With r²SCAN+U, we obtain for MgThV₂O₈ [P2₁] a bulk modulus B of 52 GPa.